At the MACE-MPA-0 (machine-learned potential) level, YLaGeN2O2 (#156) (remark: doubtful: the cell is unstable against strain in DFT) shows a C44 of 1.23 GPa and a Poisson's ratio from the Hill-averaged bulk and shear moduli of 0.427.
According to SevenNet-0 (machine-learned potential), Ga6RuBa (#123) has a C44 of 12.45 GPa, a Poisson's ratio from the Hill-averaged bulk and shear moduli of 0.402, a polycrystalline longitudinal elastic wave velocity v_l of 3.475 km/s, a transverse sound velocity v_t of the polycrystalline aggregate of 1.407 km/s and a θ_D from the mean sound velocity of 172.8 K.
According to SevenNet-l3i5 (machine-learned potential), ZnBa3As2O (#123) has a C44 of 4.59 GPa, a Poisson's ratio from the Hill-averaged bulk and shear moduli of 0.316, a polycrystalline longitudinal elastic wave velocity v_l of 2.962 km/s, a transverse sound velocity v_t of the polycrystalline aggregate of 1.537 km/s and a θ_D from the mean sound velocity of 158.4 K.
At the DFT-HSE06 level, Mn2SeTe (P3m1) (remark: not the ground state) shows a C44 of 12.18 GPa, a highest spin magnetic moment among all atomic sites of 4.667 μB, a Poisson's ratio from the Hill-averaged bulk and shear moduli of 0.363, a polycrystalline longitudinal elastic wave velocity v_l of 3.787 km/s, a transverse sound velocity v_t of the polycrystalline aggregate of 1.756 km/s and a θ_D from the mean sound velocity of 190.3 K.